DFT results

Crystal, Symmetry, System, Method, Result
C9H13N3O5, No. 4, -, r2SCAN+rVV10, 2p orbital population per N atom (occupied states) 3.1; centre of gravity of the occupied N 2p states with respect to the top of the valence band -4.11 eV
Ni2Cu3Al, No. 65, -, r2SCAN meta-GGA, nickel electric field gradient (Vzz) -2.09 ×10²¹ V/m²; Ni-site field-gradient asymmetry parameter 0.58; absolute value of the nuclear quadrupole coupling constant of nickel 8.20 MHz; frequency of the uppermost Ni NQR line 4.32 MHz; aluminum electric field gradient (Vzz) 1.07 ×10²¹ V/m²; Al-site field-gradient asymmetry parameter 0.26
HfSnS4, No. 12, -, r2SCAN+rVV10, mean Bader charge on hafnium atoms 2.27 e; mean Bader charge on tin atoms 1.70 e; mean Bader charge on sulfur atoms -0.99 e
Na2U2O5F2, No. 139, -, r2SCAN+U, mean Bader charge on sodium atoms 0.90 e; mean Bader charge on uranium atoms 2.92 e; mean Bader charge on oxygen atoms -1.21 e; mean Bader charge on fluorine atoms -0.79 e
Rb2LiVCl6, No. 12, -, r2SCAN+U, "m* of holes at 12° from the a-axis 7.0 m₀; b-axis hole mass mh,b 8.4 m₀; effective hole mass along a direction tilted 12° from the normal to the a–b plane 15 m₀"
Y3Rh2Ge4, No. 12, -, r2SCAN meta-GGA, reflectance (λ = 450 nm) 46 %; reflectance (λ = 550 nm) 48 %; reflectance (λ = 633 nm) 48 %; reflectance (λ = 650 nm) 47 %
La6CoNiAg2, R-3, -, r2SCAN meta-GGA, elastic stiffness C15 -1.1 GPa
C16H17ClN2O4, P-1, -, r2SCAN+rVV10, mean Bader charge on carbon atoms 0.34 e; mean Bader charge on hydrogen atoms 0.06 e; mean Bader charge on oxygen atoms -1.19 e; mean Bader charge on nitrogen atoms -0.76 e; mean Bader charge on chlorine atoms -0.25 e
Sc5IrAl4, P4/mmm, -, r2SCAN meta-GGA, calculated E_gap 0.00 eV
Cu2PtS4, No. 74, -, r2SCAN meta-GGA, Cu 3d partial density of states at the Fermi level per eV per Cu atom 0.43; Pt 5d partial density of states at the Fermi level per eV per Pt atom 0.092; S 3p partial density of states at the Fermi level per eV per S atom 0.42
CsIn2Br4, No. 5, -, r2SCAN+rVV10, average QTAIM atomic volume of Cs 38.1 Å^3; average QTAIM atomic volume of In 28.2 Å^3; average QTAIM atomic volume of Br 39.2 Å^3
Co2NiPd, No. 129, -, r2SCAN meta-GGA, reflectance (λ = 450 nm) 64 %; reflectance (λ = 550 nm) 66 %; reflectance (λ = 633 nm) 70 %; reflectance (λ = 650 nm) 70 %
NbNi4Zn5, No. 123, -, r2SCAN meta-GGA, niobium electric field gradient (Vzz) 6.77 ×10²¹ V/m²; Nb-site field-gradient asymmetry parameter 0.00; absolute value of the nuclear quadrupole coupling constant of niobium 52.4 MHz; frequency of the uppermost Nb NQR line 8.73 MHz
CaY2HfAs4, No. 10, -, r2SCAN meta-GGA, average interband ε₂ between 800 and 2500 nm 7.6
MoNi2Ir, Pnma, -, r2SCAN meta-GGA, atomic volume 12.6 Å3/atom
NaU2Se6, No. 71, -, r2SCAN+rVV10, U spin moment magnitude (with SOC) 1.82 μ_B
RuRhPdPt, No. 99, -, r2SCAN meta-GGA, average interband ε₂ between 800 and 2500 nm 113
Sr2PdIn2Sn4, I4/mmm, 119Sn Mössbauer spectrum, r2SCAN meta-GGA, isomer shift at Sn nuclei (CaSnO3 or SnO2 standard) 2.38 mm/s; quadrupole splitting (QS) at the Sn site 0.43 mm/s; tin electric field gradient (Vzz) -5.21 ×10²¹ V/m²; Sn-site field-gradient asymmetry parameter 0.06
C26H32N4O8Zn, P-1, -, r2SCAN+rVV10, Pugh's ratio B/G 2.33; P-wave velocity VP 4.27 km/s; vt 2.23 km/s; Debye-averaged speed of sound 2.49 km/s; θD 362 K; amorphous limit of the lattice thermal conductivity 1.2 W/(m·K)
NaCaHgSb, No. 216, -, r2SCAN + SOC, r2SCAN-calculated gap including spin-orbit effects 0.45 eV
SrMg4Pt, Pmma, -, r2SCAN meta-GGA, bulk resistivity times mean free path along the axis where the product is largest 24.1 ×10⁻¹⁶ Ω m²
LaYInGa, No. 216, -, r2SCAN meta-GGA, average interband ε₂ between 800 and 2500 nm 33
Ti2CrRu, P4/mmm, -, r2SCAN meta-GGA, average QTAIM atomic volume of Ti 10.2 Å^3; average QTAIM atomic volume of Cr 17.1 Å^3; average QTAIM atomic volume of Ru 20.5 Å^3
Y3Mg3Ir2Pd, No. 189, -, r2SCAN meta-GGA, first-neighbor distance r(Mg–Pd) 2.70 Å; first-neighbor distance r(Mg–Ir) 2.82 Å; first-neighbor distance r(Y–Ir) 2.98 Å
LaCuSi, No. 71, -, r2SCAN meta-GGA, reflectance (λ = 450 nm) 43 %; reflectance (λ = 550 nm) 47 %; reflectance (λ = 633 nm) 43 %; reflectance (λ = 650 nm) 43 %
Rh3BiTe, Pmc21, -, r2SCAN meta-GGA, volume-normalised absorption cross-section of a small spherical particle in water over 400–700 nm 15 μm²/μm³; volume-normalised absorption cross-section of a small spherical particle in water over 700–1350 nm 4.2 μm²/μm³
ZrAgZn10, No. 47, -, r2SCAN meta-GGA, interband imaginary permittivity ε″ at 0.5 eV 47; interband imaginary permittivity ε″ at 0.75 eV 39; interband imaginary permittivity ε″ at 1 eV 35; interband imaginary permittivity ε″ at 1.25 eV 28; interband imaginary permittivity ε″ at 1.5 eV 26; interband imaginary permittivity ε″ at 2 eV 24
SrSnF6, No. 148, -, r2SCAN shifted to the HSE06 gap, "energy at which direct absorption first reaches 1 per micrometre 8.63 eV; calculated absorption onset relative to the band gap 0.51 eV; energy at which direct absorption first reaches 10 per micrometre 8.88 eV; optical absorption coefficient for vertical transitions at a wavelength of 589 nm 0.00 per μm; ideal solar cell efficiency η (thickness L = 0.5 μm, direct absorption) 0.0 %"
ordered Y3GeTe0.5Se1.5, No. 12, -, r2SCAN+rVV10, mean Bader charge on yttrium atoms 1.73 e; mean Bader charge on germanium atoms -2.15 e; mean Bader charge on tellurium atoms -1.46 e; mean Bader charge on selenium atoms -1.54 e
ordered Sr0.5Ca1.5Pb, No. 26, -, r2SCAN meta-GGA, strontium electric field gradient (Vzz) 2.69 ×10²¹ V/m²; Sr-site field-gradient asymmetry parameter 0.42; absolute value of the nuclear quadrupole coupling constant of strontium 19.8 MHz; frequency of the uppermost Sr NQR line 3.26 MHz
Tl6SCl4, No. 128, -, r2SCAN+rVV10, elastic stiffness C11 31.8 GPa; elastic stiffness C12 17.7 GPa; elastic stiffness C13 14.8 GPa; elastic stiffness C33 50.5 GPa; elastic stiffness C44 8.8 GPa; elastic stiffness C66 14.5 GPa
NiCoCrO4, No. 76, -, r2SCAN+U, m(Ni) -1.64 μ_B; m(Co) 0.04 μ_B; m(Cr) 2.41 μ_B